| Formula | Symmetry | Case | Functional | Remark | Result |
|---|---|---|---|---|---|
| scheelite-type WBaO4 | I4_1/a, no. 88 | Rb incorporated on the Ba sublattice (RbBa), 1 out of 4 | DFT-LDA | doubtful: it includes the strain energy of another functional's geometry | ΔE_sub 5.70 eV |
| CaAl2Si2-type Mg2BaAs2 (11-20) | - | slab thickness = 13.4 Å | GGA-PBEsol | - | EA 2.83 eV |
| ZnPt9V2 | P4/mmm, no. 123 | neutral Pt vacancy (Vac_{Pt}) (site 3 of 4), supercell size: 48 atoms, reference: pure elements | MACE-MPA-0 (machine-learned potential) | - | formation energy E_f 1.70 eV |
| Zr2V3Pt | P63/mmc | (10-10) surface, 13.2 Å film | MACE-MPA-0 (machine-learned potential) | - | γ_surf 1.92 J/m^2 |
| GaZr2N | R3m, no. 160 | - | HSE | - | theoretical band-gap energy 0.00 eV |
| ZrSc3 (110) | P4/mmm, no. 123 | slab thickness = 4.5 Å | r²SCAN | - | electron work function 3.01 eV |
| SnHfS3Se (110) | Imm2, no. 44 | slab thickness = 5.2 Å | DFT-LDA | - | ionization energy 5.81 eV |
| GaRu2Sc3 | P4/mmm, no. 123 | - | PET-OMAD-S (machine-learned potential) | - | B0 117 GPa |
| Cu2Au10Ca | P-1, no. 2 | neutral Au on the Cu site (AuCu), supercell size: 26 atoms, reference: pure elements | PET-OMat-S (machine-learned potential) | - | formation energy E_f 0.22 eV |
| SnIr2SrSb (100) | P4/nmm, no. 129 | slab thickness = 6.6 Å | MACE-MPA-0 (machine-learned potential) | - | γ_surf 0.86 J/m^2 |
| GaCoTaLi | F-43m, no. 216 | - | GGA-PBEsol | - | cell volume per atom 12.5 Å^3/atom |
| PtZrGe (11-20) | P6_3mc, no. 186 | slab thickness = 4.3 Å | HSE | doubtful: it includes the strain energy of another functional's geometry | γ_surf 1.78 J/m^2 |